HSE06 on r2SCAN geometries run on reduced-density amorphous InGaZnO₄ (ρ = 5.53 g cm⁻³), O atom (bonded to 3 Ga at 1.88 to 1.90 Å), defect-free, quenched sample 6 (remark: such values missed their lab check; a learned potential made the glass) finished: quadrupole coupling C_Q of ¹⁷O = 5.32 MHz
LAK on r2SCAN geometries run on a-InGaZnO (In:Ga:Zn = 2:2:1), O atom (bonded to 1 In, 2 Ga and 1 Zn; 3.44 Å from the defect) at interstitial H (charge +1; as a hydroxyl; nearest metals Zn at 2.4 Å, In at 2.4 Å, Zn at 2.6 Å, Ga at 2.7 Å and Zn at 2.9 Å) (remark: such values missed their lab check; a learned potential made the glass) finished: quadrupole coupling C_Q of ¹⁷O = -2.42 MHz
DFT-r2SCAN run on a-InGaZnO (In:Ga:Zn = 1:1:2), O atom (bonded to 2 In and 1 Ga at 1.86 to 2.13 Å), defect-free, quenched sample 2 (remark: such values missed their lab check; a learned potential made the glass) finished: quadrupole coupling C_Q of ¹⁷O = 5.67 MHz, field-gradient asymmetry η = 0.40
HSE06 on r2SCAN geometries run on a-InGaZnO (In:Ga:Zn = 2:1:3), O atom (neighbours Ga at 1.81 Å (which has 3 O), Ga at 1.88 Å (5 O), In at 2.12 Å (5 O); 2.1 Å from the defect) at an O vacancy holding one H (charge -1; as H on metal; the missing O was bonded to 1 In, 2 Ga and 1 Zn; nearest metals Ga at 1.3 Å, In at 1.7 Å, Zn at 2.7 Å, Ga at 3.1 Å and Zn at 3.3 Å) (remark: such values missed their lab check; a learned potential made the glass; metals trap two of the electrons, and in HSE06 such forms are almost never as stable as charge +1) finished: quadrupole coupling C_Q of ¹⁷O = 5.26 MHz, field-gradient asymmetry η = 0.28
r2SCAN with semicore states run on amorphous In₂O₃ (a-In₂O₃), O atom (bonded to 3 In at 2.02 to 2.09 Å), defect-free, quenched sample 3 (remark: such values missed their lab check; a learned potential made the glass) finished: quadrupole coupling C_Q of ¹⁷O = 5.13 MHz
LAK on r2SCAN geometries run on amorphous In-Zn-O with In:Zn = 2:1, O atom (bonded to 2 In and 1 Zn; 3.89 Å from the defect) at interstitial H (charge +1; as a hydroxyl; nearest metals In at 2.6 Å, Zn at 2.6 Å, In at 2.7 Å, In at 3.1 Å and In at 3.2 Å) (remark: such values missed their lab check; a learned potential made the glass; includes a lasting rearrangement of the glass) finished: quadrupole coupling C_Q of ¹⁷O = 4.69 MHz
LAK on r2SCAN geometries run on a-InGaZnO (In:Ga:Zn = 2:1:1), O atom (bonded to 3 In; to 4 In without the defect; 2.24 Å from the defect) at an O vacancy (charge 0; the missing O was bonded to 3 In and 1 Ga; nearest metals In at 1.5 Å, In at 1.9 Å, Ga at 2.4 Å, In at 2.8 Å and Zn at 3.2 Å) (remark: such values missed their lab check; a learned potential made the glass; includes a lasting rearrangement of the glass) finished: quadrupole coupling C_Q of ¹⁷O = 3.78 MHz
HSE06 on r2SCAN geometries run on amorphous In-Ga-Zn oxide (In:Ga:Zn = 10:1:1), O atom (bonded to 4 In; 3.83 Å from the defect) at interstitial H (charge -1; as a hydroxyl; nearest metals Ga at 2.4 Å, In at 2.8 Å, In at 3.0 Å, In at 3.1 Å and In at 3.1 Å) (remark: such values missed their lab check; a learned potential made the glass; metals trap two of the electrons, and in HSE06 such forms are almost never as stable as charge +1; includes a lasting rearrangement of the glass) finished: quadrupole coupling C_Q of ¹⁷O = 2.39 MHz
DFT-r2SCAN run on a-InGaZnO (In:Ga:Zn = 1:3:6), O atom (bonded to 2 In and 1 Zn; 3.96 Å from the defect) at an O vacancy holding two H (charge +2; as one H on metal and a hydroxyl; the missing O was bonded to 1 In, 1 Ga and 1 Zn; nearest metals Ga at 2.1 Å, Zn at 2.5 Å, In at 2.7 Å, Zn at 3.3 Å and Ga at 3.5 Å) (remark: such values missed their lab check; a learned potential made the glass) finished: quadrupole coupling C_Q of ¹⁷O = 4.92 MHz, field-gradient asymmetry η = 0.88
DFT-r2SCAN run on amorphous In-Ga-O with In:Ga = 1:1, O atom (bonded to 1 In and 2 Ga at 1.84 to 2.09 Å), defect-free, quenched sample 4 (remark: such values missed their lab check; a learned potential made the glass) finished: quadrupole coupling C_Q of ¹⁷O = 5.71 MHz, field-gradient asymmetry η = 0.08